## K2RuCl6 (C2/m), (100) surface, ending in Cl over K, from the bulk band edges
HSE06 results
ionization potential: 6.80 eV

## CaB₄O₇ (100) surface (Pmn2₁, no. 31), top layer CaO, then B and, on the other side, top layer B, then 2 O
r2SCAN results
mean surface energy: 1.34 J/m²
filled surface states above valence top: 0.49 eV
empty surface states below conduction bottom: 2.17 eV
mean tensile surface stress averaged over directions: -0.3 N/m

## Ga₄CdAs₄Se (R3m, no. 160), fluorine at the selenium position
r²SCAN with HSE06 band edges results
remark: further charges may be stable
emission width at 300 K (hole capture at charge -1): 0.26 eV

## SrGeO₃ (P1̄, no. 2), hydrogen interstitial defect
r²SCAN with HSE06 band edges results
remark: further charges may be stable
transition level above valence band (+1/-1): 3.98 eV
transition level below conduction band (+1/-1): 1.27 eV

## ferroelectric orthorhombic HfO₂, zirconium-lanthanum pair (Zr(Hf)–La(Hf))
HSE06 results
net spin moment (charge 0): 1 μB
net spin moment (charge -1): 0 μB

## Na₂CN₂ (001) surface (C2/m, no. 12), top layer Na, then N
r2SCAN results
tensile surface stress averaged over directions: 0.8 N/m

## Fe3N (C2221), (001) surface, ending in half a plane of N over 3 Fe
r2SCAN results
tensile surface stress averaged over directions: 0.6 N/m

## AgBS2 (R3c), (11-20) surface, ending in Ag over AgS
r2SCAN results
theoretical gap at face: 2.32 eV

## SrₓBa₁₋ₓO₂ (x = 0.629) (I4/mmm, no. 139), random alloy
r2SCAN results
volume: 15.2 Å³ per atom

## Ru₇Ta (101̄1) surface (P6̄m2, no. 187), top layer 2 Ru, then 2 Ru and TaRu
r2SCAN results
work function: 4.51 eV

## Ga₂Sr₃O₆ (I4/mmm, no. 139), lithium at the strontium position, site 4e at 0 0 0.18
r²SCAN with HSE06 band edges results
remark: further charges may be stable
zero phonon line (electron capture at charge 0): 2.18 eV
relaxation energy (electron capture at charge 0): 0.88 eV
mean phonon energy (electron capture at charge 0): 52 meV
lower bound on the Huang Rhys factor (electron capture at charge 0): 17.0
classical barrier to nonradiative capture (electron capture at charge 0): 0.47 eV
emission peak if radiative (electron capture at charge 0): 1.29 eV

## CaSnAs₂O₈ (001) surface (C2/m, no. 12), top layer half a layer of Ca, then O
r2SCAN results
tensile surface stress averaged over directions: -0.2 N/m

## CsAs₂Se₃ (Pnma, no. 62), antimony at the selenium position, site 4c at 0.09 0.25 0.59, in the growth that favours it most
r²SCAN+rVV10 with HSE06 band edges results
formation energy with Fermi level in mid gap: 1.60 eV

## BaMg4Ge3 (P4/mmm), (102) surface, ending in Mg over Ge
r2SCAN results
work function: 3.49 eV

## HfZrO4 (Pc), Sr on Hf's site next to Sr on Hf's site, an ordered alloy
HSE06 results
remark: Sr_Hf–Sr_Hf(-4) can rearrange into a lower defect; shallow levels aren't counted
lowest stable charge: -4 e

## BaBe2Si2O7 (Pmn21), Al on Be's site
r²SCAN with HSE06 band edges results
transition level above valence band (+1/-1): 6.28 eV
transition level below conduction band (+1/-1): 1.36 eV
transition level above valence band (-1/-3): 7.44 eV
transition level below conduction band (-1/-3): 0.20 eV

## Mg₆YLa₂ (0001) surface (P6/mmm, no. 191), top layer 6 Mg, then La₂Y
r2SCAN results
work function: 3.76 eV

## BaTeS₃ (100) surface (Pnma, no. 62), top layer Te, then 3 S
r²SCAN+rVV10 results
tensile surface stress averaged over directions: 0.3 N/m

## tetragonal MgF₂, fluorine vacancy defect
DD-RSH-CAM results
emission width at 300 K (hole capture at charge 0): 0.91 eV

## Na₂S₂O₃ (P2₁/c, no. 14), sulfur vacancy defect, site 4e at 0.29 0.1 0.48
r²SCAN with HSE06 band edges results
unpaired electrons (charge +1): 1
unpaired electrons (charge 0): 0.00
unpaired electrons (charge -1): 1
unpaired electrons (charge -2): 0.00

## GaCr₂C (P6₃/mmc, no. 194), dilute Ir solute
r2SCAN results
remark: it replaces Ga
heat of solution at saturation: 0.67 eV
change of volume: -0.1 Å³ per solute atom
solute moment: 0.4 μB

## In₄As₃Te (101) surface (I4̄2m, no. 121), top layer half a layer of As, then In
r²SCAN+rVV10 results
work function: 3.89 eV

## tarapacaite (CrK₂O₄), (010) surface plane, top layer O, then K₂CrO₂, from the bulk band edges
r2SCAN results
ionization potential: 6.85 eV

## KGeH₃ (P2₁/m, no. 11), hydrogen vacancy defect, site 2e at 0.72 0.25 0.84
r²SCAN with HSE06 band edges results
remark: From another starting structure this defect rearranged the whole cell, so a lower form exists, its energies are upper limits, and its levels may be wrong
emission width at 300 K (hole capture at charge -1): 0.43 eV

## Ra2In2O5 (Ima2), N on O's site, site 4b at 0.25 0.65 0.34
HSE06 results
transition level above valence band (0/-1): 1.65 eV
transition level below conduction band (0/-1): 0.23 eV

## In₃AsSe₆ (P1̄, no. 2), hydrogen interstitial defect
HSE06 results
transition level above valence band (+1/-1): 1.26 eV
transition level below conduction band (+1/-1): 0.16 eV

## BeGeN₂ (100) surface (Pna2₁, no. 33), top layer BeGeN₂, then BeGeN₂, from the bulk band edges
HSE06 results
ionization potential: 6.62 eV

## La0.5Y0.5AgSb2 (P4/nmm), random alloy
r²SCAN+rVV10 results
mean nearest neighbour distances (La–Ag): 3.58 Å
mean nearest neighbour distances (La–Sb): 3.31 Å
mean nearest neighbour distances (Y–Ag): 3.57 Å
mean nearest neighbour distances (Y–Sb): 3.25 Å

## L12 Ni₃Ge (110) surface, top layer half a layer of Ni, then NiGe
r2SCAN results
tensile surface stress averaged over directions: 1.8 N/m

## FeNi3 (C2/m), (20-1) surface, ending in Ni over Ni and Ni
r2SCAN results
work function: 4.57 eV

## LiNbO3-type TaLiO₃, arsenic interstitial defect, in the growth that favours it most
r²SCAN with HSE06 band edges results
formation energy with Fermi level in mid gap: 1.41 eV

## K2VO2F3 (Pnma), (101) surface, ending in 2 O over K, from the bulk band edges
HSE06 results
ionization potential: 7.34 eV